We ran PBEsol on Pt/BaZrO₃ (BO₂ termination, ε = +0%) and found that its EOT of the interfacial dead layer is 0.343 Å of SiO₂ and its work of separation is 2.03 J m⁻².